{"compound": "α-cristobalite SiO2(101) with 4.9 single silanols per nm²", "system": "band of the antisymmetric C-H stretch of CH3 bonded to Si (6 modes per cell) at the reacting site before the step O-SiMe3* + AlMe3 → O-AlMe2* + SiMe4 (earlier: SiMe3(NMe2) binds at O-H and loses NMe2 as HNMe2), 1.6 nm² cell", "method": "PBEsol", "d_avg of the bonds involved in the stretching mode [Å]": 1.104}
{"compound": "amorphous InGaZnO4 with 6.9 OH per nm²", "system": "band of the O-H stretch of weakly hydrogen-bonded OH bonded to Ga (one mode per cell) at the reacting site before the step O-H* + WF6 → O-WF5* + HF, 1.2 nm² cell", "method": "PBEsol", "remark": "one small patch, and a learned potential made the glass", "d_avg of the bonds involved in the stretching mode [Å]": 0.985}
{"compound": "β-phase Si3N4 (0001) surface with areal densities of 6.0 NH2/nm² and 6.0 NH/nm²", "system": "band of the Hf-N stretch of N bonded to two C and Hf (one mode per cell) at the reacting site before the step N-Hf(NH2)(NEtMe)2* + NH3 → N-Hf(NH2)2(NEtMe)* + HNEtMe (earlier: Hf(NEtMe)4 binds at N-H and loses NEtMe as HNEtMe, then NH3 replaces the grafted group's NEtMe with NH2, releasing HNEtMe), 1.5 nm² surface cell", "method": "rev-vdW-DF2", "d_avg of the bonds involved in the stretching mode [Å]": 2.074}